Compound  Symmetry  Theory  Result
Zn3STeSe  Cc  r2SCAN  ε_s 9.8
SrHfNb2O8  C2/m  HSE12s+SOC  G_H 30.13 GPa; VRH Young's modulus 76.36 GPa; frequency of the highest optical mode at Γ in the computed cell 962.2 1/cm; Poisson's ratio (Voigt–Reuss–Hill average) 0.267; polycrystalline longitudinal elastic wave velocity v_l 4.457 km/s; transverse wave speed c_T in a polycrystalline solid 2.511 km/s